First-principles data

HSE06 hybrid DFT run on amorphous Al2O3 film on amorphous In3GaZn2O8, Zn atom (bonded to 4 O at 1.93 to 2.03 Å; 2.4 Å from the defect's centre; 1.9 Å into the amorphous In3GaZn2O8 from the interface) at an O vacancy with added 2 H (charge +4; 2.0 Å into the amorphous In3GaZn2O8 from the interface) in a stack (remark: one small model of the interface; includes a wider rearrangement of the stack; the passivant doesn't stay bonded at the defect) finished: intrinsic-atomic-orbital (IAO) charge of Zn (ground state) = 1.51 e